| Formula | Symmetry | Functional | Formation enthalpy [eV atom⁻¹] |
|---|---|---|---|
| Ba3SrAg | Pm-3m | WC | 0.09 |